Computed values

HISS predicts that Ti5Mo in Cmmm has a DOS within ~0.4 eV of E_F of 0.685 states/eV per atom.

r²SCAN+rVV10 gives a zinc-on-copper substitution in Sr2Cu2SSeF2 in P4mm (site fraction 1/8) a calculated largest gap near E_F of 1.498 eV and a calculated occupied-unoccupied gap of 0.000 eV.

hybrid DFT (HSE06) gives Pt5Zn4Ga in P4/mmm (remark: doubtful: it includes the strain energy of another functional's geometry) an E_form of -0.73 eV/atom.

DFT-PBEsol gives a neutral missing oxygen atom (3-fold site) in Ni4ZnO8 in R-3m (26-atom supercell) (remark: not the ground state; doubtful: the cell isn't fully relaxed) a DOS within ~0.4 eV of E_F of 0.512 states/eV per atom, a spin polarization near E_F of 31.08 %, a net spin magnetization integrated over the cell of 3.92 μB and a maximum local spin moment of 1.368 μB.